Simulation summary

The etch step (*Ge)(*Si)(*SiH)GeF + HF(g) → (*Si)(*SiH)GeF2 + *GeH (HF breaking the Ge-Ge back bond) on H-covered Si0.5Ge0.5(100) surface (2×1, 1 H on each dimer atom) (at the Ge initially bonded to F (1.77 Å), Si (2.40 Å), Si (2.47 Å) and Ge (2.44 Å), breaking its 2.44 Å bond, 1.22 nm² cell) was studied in r²SCAN+rVV10 (remark: not checked against measurements; one random arrangement of the alloy), where its E_ads = E(surface + reactant) − E(surface) − E(reactant) equals -0.56 eV and its E_rxn (product minus isolated reactants) equals 0.09 eV.